Computed values

Q: What does RPA@r2SCAN give for intermetallic VIrRh2 [P4/mmm, tetragonal]?
A: The ΔH_mix relative to VIr3 (Pm-3m) and VRh3 (Pm-3m) is 5.159 meV atom⁻¹.

Task: estimate the DFT (LDA) result for intermetallic V2IrRh5 [I4/mmm, tetragonal] (remark: doubtful: it includes the strain energy of another functional's geometry).
Answer: ΔH_mix relative to VIr3 (Pm-3m) and VRh3 (Pm-3m) -4.819 meV atom⁻¹